Simulation summary

crystal  space group  system  theory  remark  result
gold  -  Mn(Au) defect, 1 in 27  DFT-PBEsol  -  spin polarisation near the Fermi level -12.36 %; net spin moment of the cell 3.707 μB; largest spin moment on one atom 3.897 μB
iron platinum  -  thin (110)-oriented layer, about 11 Å thick ({100} on the underlying cubic axes)  DFT-PBEsol  doubtful  spin polarisation near the Fermi level -41.06 %
L12 FeNi3  Pm-3m, No. 221  (111) facet, 8.1 Å film  DFT (LDA)  doubtful  spin polarisation near the Fermi level -66.30 %
NiCoB  Ima2, No. 46  -  DFT-PBEsol  doubtful  spin polarisation near the Fermi level -27.56 %
TaNbCo4  F-43m  Hf substituting for Ta, 1 in 4  DFT-PBEsol  doubtful: the average over energy may be far from the value at the Fermi level itself, and can even change the other way  spin polarisation near the Fermi level -8.06 %
cadmium ferrite (CdFe2O4)  -  -  DFT-PBE  -  spin polarisation near the Fermi level 2.88 %; largest spin moment on one atom 3.860 μB
Co2Sb  P4/nmm, No. 129  Sb(Co)× defect (12-fold site), 24-atom cell  DFT-PBEsol  doubtful  spin polarisation near the Fermi level -28.25 %; net spin moment of the cell 6.838 μB
CoRh  P-6m2, No. 187  (11-20) facet, 3.9 Å film  DFT-PBEsol  -  spin polarisation near the Fermi level -13.84 %; largest spin moment on one atom 1.977 μB
CoCuAl2  -  (110) film, about 10 Å thick  DFT-r2SCAN  doubtful  spin polarisation near the Fermi level 0.63 %
ordered NiGaS2Br0.5Cl1.5  -  ultrathin sheet  DFT-r2SCAN  doubtful  spin polarisation near the Fermi level 33.30 %
Al  -  (0001) film, about 12 Å thick, with Co for the outermost Al  DFT-PBE  -  spin polarisation near the Fermi level -46.11 %; largest spin moment on one atom 1.240 μB
karelianite (vanadium trioxide)  -  (0001) facet, 4.7 Å film  r2SCAN+D3(BJ)-ATM  doubtful: the result may owe much to the strain of another method's geometry  spin polarisation near the Fermi level 100 %; largest spin moment on one atom 1.438 μB
marcasite-type cobalt ditelluride  -  (001) facet, 7.8 Å film  DFT-PBE  -  spin polarisation near the Fermi level -25.64 %
gupeiite (triiron silicide)  -  (110) facet, 7.9 Å film  DFT-PBE  -  spin polarisation near the Fermi level -39.41 %; largest spin moment on one atom 2.656 μB
β-H2CoO2  -  ultrathin sheet, 3 layers  rev-vdW-DF2  -  spin polarisation near the Fermi level -99.83 %; largest spin moment on one atom 2.611 μB
MnFe  Pm-3m  Zn substituting for Mn, 6.25% Zn  DFT-PBE  -  spin polarisation near the Fermi level 51.04 %; net spin moment of the cell 44.11 μB; largest spin moment on one atom 1.550 μB